First-principles data

When ordered Cd0.75Hg0.25SbAs (R3m, no. 160) is calculated with LDA (VWN), the DOS within ~0.4 eV of E_F is 0.390 states/eV per atom. We ran PET-OMat-S+D3(BJ) (machine-learned potential) on InSBr (indium sulfide bromide) (P3m1, no. 156) and found that its orientation-averaged phonon thermal conductivity at room temperature is 1.414 W m⁻¹ K⁻¹, its lattice thermal conductivity κ_⊥ (normal to c) at room temperature is 1.877 W m⁻¹ K⁻¹, its lattice thermal conductivity κ_L along c at room temperature is 0.490 W m⁻¹ K⁻¹ and its isotropic average of the lattice thermal conductivity tensor at room temperature in the absence of isotopic disorder is 1.423 W m⁻¹ K⁻¹. When CaMgSeS (Amm2, no. 38) (-3.6% strain applied along the [010] axis) is calculated with r2SCANh, the calculated E_gap is 3.6 eV. We ran PET-OMat-S (machine-learned potential) on Ti2Pd2GeSi (R3m) and found that its elastic stiffness constant C44 is 51.26 GPa, its Poisson's ratio from the Hill-averaged bulk and shear moduli is 0.325, its longitudinal sound speed in the polycrystalline material is 5.821 km s⁻¹, its transverse elastic wave velocity in the polycrystal is 2.961 km s⁻¹ and its Debye temperature from elastic constants is 382.4 K.